{"formula": "Ba₂ZnWO₆ (barium zinc tungstate)", "sg": "Fm3̄m, #225", "xc": "G0W0 with the Bethe-Salpeter equation (from r2SCAN)", "calculated Eg^opt (G0W0+BSE) [eV]": 3.94, "lowest G₀W₀-BSE excitation energy at Q = 0 [eV]": 4.00, "calculated exciton binding energy included in the optical gap [eV]": 0.90}
{"formula": "beta-Al₂Ca₃N₄", "xc": "G0W0 with the Bethe-Salpeter equation (from r2SCAN)", "calculated Eg^opt (G0W0+BSE) [eV]": 4.12, "lowest G₀W₀-BSE excitation energy at Q = 0 [eV]": 4.12, "calculated exciton binding energy included in the optical gap [eV]": 0.30}